When BaNiF6 in R-3m (ε_biax = +3% in the (0001) plane) is calculated with r2SCAN, the computed smallest direct gap is 2.112 eV.

When C2H5SbO2 in P1 (pressure: 4 GPa) is calculated with PBEsol+D3(BJ)-ATM+SOC, the volume is 10 Å³ per atom.

We ran PBEsol on InGa3Al3As7 in R3m (ε_biax = -1.5% in the (0001) plane) and found that its mean electron effective mass is 0.05 electron masses.

We ran BEEF-vdW on Hf7SiC2N2 in Pmm2 and found that its volume is 16 Å³ per atom.

We ran PET-OMat-S (machine-learned potential) on Ni2AuZn in I4/mmm and found that its lowest optical phonon at the zone centre (negative if imaginary) is 131.0 cm⁻¹.

When Zr2PtSiGe in I4/m is calculated with PET-OMat-S (machine-learned potential), the formation energy is -0.9 eV per atom.

We ran TM on K2CaSnO4 in P2/m and found that its formation energy is -2.1 eV per atom.

We ran PBEsol on Ru4CoAu4 in I4/mmm (-3.6% biaxial strain in the (100) plane) and found that its lattice constant c is 3.669 Å, its density is 15.98 g/cm³, its mean distance to the nearest neighbour is 2.604 Å, its shortest distance from Co to its first shell of neighbours is 2.687 Å, its longest distance from Co to its first shell of neighbours is 3.125 Å and its strain normal to the (100) plane is 5.415 %.

When Ag5FCl4 in I4/mmm (on the lattice of Ag5FBr4) is calculated with GFN1-xTB (tight binding), the computed band gap is 1.7 eV.

We ran r2SCAN+rVV10 on Hf8Cr in I4/mmm (on the lattice of Nb8Cr) and found that its density of states within about 0.2 eV of the Fermi level is 1.273 states/eV per atom.

When HfTiVS6 in P3m1 is calculated with HSE12s, the computed band gap is 0.5 eV.

When Ba7Y3C2 in Cmmm is calculated with PBEsol, the density is 4.529 g/cm³, the mean distance to the nearest neighbour is 2.950 Å, the lattice constant a is 5.944 Å, the lattice constant b is 25.50 Å, the lattice constant c is 6.057 Å and the mean distance from the C site to its 6 nearest neighbours is 2.848 Å.

When Ti3W in Immm is calculated with MN15-L, the density of states within about 0.2 eV of the Fermi level is 1.206 states/eV per atom and the mean Fermi velocity is 2.785 10⁵ m/s.

When RbCaClBr2 in Cmcm is calculated with PBEsol, the volume is 31 Å³ per atom.

We ran r2SCAN on Mn2W7 in P-3m1 and found that its density of states within about 0.2 eV of the Fermi level is 0.782 states/eV per atom, its spin polarisation near the Fermi level is 50.56 % and its largest spin moment on one atom is 2.916 μB.

We ran r2SCAN on PdCuAsO in P4/nmm (+0.75% biaxial strain in the (001) plane) and found that its volume is 17 Å³ per atom.

When Mo3GaC2 in P63/mmc (in the Cr3GaC2 lattice) is calculated with PBEsol+DMFT, the largest lasting moment of a d shell in the paramagnet is 0.093 μB, the largest instantaneous moment of a d shell is 1.730 μB and the mass enhancement of the quasiparticles is 1.088.

When Sc3Pd4Zn2 in C2/m is calculated with r2SCAN, the volume is 17 Å³ per atom.

We ran LDA on Tl2Pd3Se4 in Fmmm (remark: doubtful: it includes the strain energy of another functional's geometry) and found that its formation energy is -0.3 eV per atom.

When ScPd3 in Pm-3m (at the CmPd3 lattice constant) is calculated with HSE06, the density of states within about 0.4 eV of the Fermi level is 0.379 states/eV per atom.

We ran HSE06+D3 on NaTaI6 in C2/m (ε_biax = +1% in the (010) plane) and found that its lattice constant a is 7.659 Å, its lattice constant b is 12.39 Å, its lattice constant c is 7.403 Å, its density is 4.843 g/cm³, its mean distance to the nearest neighbour is 2.790 Å and its shortest distance from Na to its first shell of neighbours is 3.137 Å.

When H4Hg2N2BrCl in Pmm2 (ε_biax = +2.4% in the (001) plane) is calculated with LAK, the mean electron effective mass is 0.48 electron masses.

When CdSn3O4 in P4mm is calculated with HSE06@PBE, the computed band gap is 0.9 eV.

When WC-type WN (shear strain of +2.25% between the [0001] and [1-100] directions) is calculated with HSE06, the density of states within about 0.2 eV of the Fermi level is 0.432 states/eV per atom, the mean Fermi velocity is 8.219 10⁵ m/s, the energy relative to the unstrained cell is 2.177 meV/atom and the shear stress is 3.191 GPa.

We ran PBEsol on Mg2SnS4 in Fd-3m (remark: doubtful) and found that its hole mass (harmonic mean over directions) is 0.285 m_e.

When CaMn2C2 in Fddd (AFM stacking of FM (010) layers) is calculated with PBEsol, the volume is 11 Å³ per atom.

We ran LDA on Pt5Au in P-62m and found that its density of states within about 0.2 eV of the Fermi level is 1.706 states/eV per atom.

When Ti2CoCuAl4 in R-3m (ε_biax = +1% in the (11-20) plane) is calculated with PBEsol, the density of states within about 0.2 eV of the Fermi level is 0.845 states/eV per atom, the energy relative to the unstrained cell is 1.324 meV/atom and the mean in-plane stress, positive in tension is 1.524 GPa.

We ran SevenNet-l3i5 (machine-learned potential) on La2YLi3O6 in C2/m and found that its formation energy is -2.8 eV per atom.

When CeRhCoSnSi in Imm2 is calculated with SevenNet-0 (machine-learned potential), the formation energy is -0.7 eV per atom.

We ran PBEsol on SrMg2Sb2O8 in R-3 (+0.75% biaxial strain in the (0001) plane) and found that its hole mass (harmonic mean over directions) is 2.597 m_e, its energy relative to the unstrained cell is 0.703 meV/atom and its mean in-plane stress, positive in tension is 1.279 GPa.

When Pd5AuSn3 in P63/mcm (pressure: 7.5 GPa) is calculated with LDA, the density of states within about 0.4 eV of the Fermi level is 0.330 states/eV per atom.